{"formula": "RuSbS", "sg": "P21", "xc": "GGA-PBEsol", "formation energy from the elements [eV/atom]": -0.48}
{"formula": "Zn2Ag3F8", "sg": "No. 12", "xc": "GGA-PBEsol", "lattice parameter a [Å]": 12.02, "b-axis lattice constant [Å]": 6.370, "cell length c [Å]": 5.256, "volumetric mass density [g/cm^3]": 5.381, "avg. NN distance r_NN [Å]": 2.064, "angle between the a and c axes of the conventional cell [degrees]": 111.5}
{"formula": "NbIr2Cu", "sg": "I4/mmm", "case": "(100) surface, 7.9 Å film", "xc": "r²SCAN", "electronic DOS in a window of about ±0.2 eV centered on the Fermi energy [states/eV per atom]": 0.820}
{"formula": "FrPbBi", "sg": "Imm2", "case": "(010) surface, 14.3 Å film", "xc": "r²SCAN", "calculated smallest valence-to-conduction band gap at the same k-point [eV]": 0.780}
{"formula": "Li6Sn2SiF18", "sg": "P3", "xc": "optB88-vdW", "electron band mass [mₑ]": 0.96}
{"formula": "Mn4GeS8", "sg": "No. 216", "xc": "SevenNet-0 (machine-learned potential)", "remark": "without LO-TO splitting", "highest Γ-point phonon frequency [cm-1]": 434}
{"formula": "W2Nb2S7Te", "sg": "No. 156", "case": "neutral Te_S center (site 1 of 7), simulation box of 36 atoms", "xc": "r²SCAN+D3(BJ)", "electronic DOS in a window of about ±0.4 eV centered on the Fermi energy [states/eV per atom]": 0.426}
{"formula": "Cu2NiCo3", "sg": "No. 6", "xc": "MACE-MPA-0 (machine-learned potential)", "cell volume per atom [Å³/atom]": 11.3}
{"formula": "BiTeO4", "sg": "No. 1", "case": "Se_Te center (3-fold site), substitution level 1/8", "xc": "GGA-PBEsol", "substitutional energy [eV]": 1.01}
{"formula": "AlGa4In3Sb8", "sg": "No. 8", "case": "neutral Al_In center (site 2 of 3), simulation box of 48 atoms", "xc": "PBE0", "calculated largest eigenvalue gap in the neighborhood of the Fermi level [eV]": 0.930, "calculated E_LUMO − E_HOMO [eV]": 0.930}
{"formula": "ZnAg2SiO4", "sg": "No. 7", "case": "Cr_Si center, substitution level 1/4", "xc": "GGA-PBEsol", "remark": "doubtful: the moment doesn't fit the electron count, so bands are partly filled on this k-mesh", "total magnetization of the cell [μB]": 1.451, "largest single-site spin moment (m_max) [μB]": 1.150}
{"formula": "ThAu2In", "sg": "Fm-3m", "case": "(110) surface, 10.0 Å film", "xc": "GGA-PBEsol", "calculated bandgap energy [eV]": 0.00}
{"formula": "Al4PAs3", "sg": "No. 31", "case": "Ti_Al center (site 3 of 4), substitution level 1/16", "xc": "DD-RSH-CAM", "remark": "doubtful: the run may have ended in a false, metastable or unconverged electronic or spin state", "calculated largest eigenvalue gap in the neighborhood of the Fermi level [eV]": 0.536, "calculated E_LUMO − E_HOMO [eV]": 0.000}
{"formula": "SnAg2MgSe4", "sg": "No. 121", "case": "As_Se center, 5% As substitution", "xc": "HSE", "total magnetization of the cell [μB]": 1, "largest single-site spin moment (m_max) [μB]": 0.287}
{"formula": "LaAu5Ga2Sn", "sg": "P4/mmm", "case": "neutral Sn vacancy, 36-atom cell", "xc": "HSE", "electronic DOS in a window of about ±0.4 eV centered on the Fermi energy [states/eV per atom]": 0.308}
{"formula": "Sn2Al3RhLa3", "sg": "No. 157", "xc": "GGA-PBEsol", "electronic DOS in a window of about ±0.4 eV centered on the Fermi energy [states/eV per atom]": 0.486}
{"formula": "In3Sr2", "sg": "No. 43", "case": "neutral Vac_In center (10-fold site), 30-atom cell, In-rich growth conditions", "xc": "TM", "remark": "doubtful: it includes the strain energy of another functional's geometry", "defect formation enthalpy ΔH_f [eV]": 1.13}
{"formula": "ZnCu2Mg4", "sg": "No. 166", "case": "(0001) slab, thickness t = 7.0 Å", "xc": "N12", "remark": "doubtful", "electronic DOS in a window of about ±0.2 eV centered on the Fermi energy [states/eV per atom]": 0.370}
{"formula": "NiRhTi2Sb2", "sg": "No. 160", "case": "(11-20) slab, thickness t = 6.3 Å", "xc": "GGA-PBEsol", "electron work function [eV]": 4.28}
{"formula": "Nb6TeS", "sg": "No. 200", "xc": "PET-OMAD-S (machine-learned potential)", "Hill-averaged shear modulus G_H [GPa]": 70.66, "Young's modulus (Voigt–Reuss–Hill average) [GPa]": 185.8, "ω_max(Γ) of the simulation cell [cm-1]": 259.2, "Hill-averaged Poisson ratio": 0.315, "longitudinal sound speed in the polycrystalline material [km/s]": 5.453, "polycrystalline shear wave velocity [km/s]": 2.836}
{"formula": "ThSi2-type yttrium disilicide", "case": "Pt_Si center, substitution level 1/20", "xc": "r²SCAN", "electronic DOS in a window of about ±0.4 eV centered on the Fermi energy [states/eV per atom]": 0.395}
{"formula": "Tl3TiTa4", "sg": "No. 65", "xc": "GGA-PBEsol", "cell volume per atom [Å³/atom]": 18.9}
{"formula": "Mo3W2Nb", "sg": "No. 65", "case": "(010) slab, thickness t = 4.7 Å", "xc": "GGA-PBEsol", "electronic DOS in a window of about ±0.2 eV centered on the Fermi energy [states/eV per atom]": 1.986}
{"formula": "Sn2AuLi2", "sg": "No. 141", "xc": "r²SCAN", "lattice parameter a [Å]": 4.582, "cell length c [Å]": 19.78, "volumetric mass density [g/cm^3]": 7.171, "avg. NN distance r_NN [Å]": 2.728, "shortest interatomic distance [Å]": 2.713}